Simulation summary

methylated a-SiO2 representing SiOCH, with surface densities of 2.8 nm⁻² for Si-CH3 and 1.4 nm⁻² for OH, reaction O-[C3H9Si]* + Ru(acac)2(CO)2 → O-Ru(acac)(CO)2* + [C3H9Si]acac (Ru(acac)2(CO)2 = bis(acetylacetonato)dicarbonylruthenium) at a full inhibitor layer of (dimethylamino)trimethylsilane (bound by SiMe3(NMe2) + H* → SiC3H9* + C2H7N; 0.7 per nm²), surface cell area 1.45 nm², p = 10 Pa; transition-state theory on ωB97M-V//r2SCAN+rVV10 (remark: not checked against measurements; one patch of a glass that a learned potential made; the slab may have a lower form; with estimated vibrations); log10 of the rate constant of the reaction from the adsorbed state in s⁻¹ (250 °C): -18.6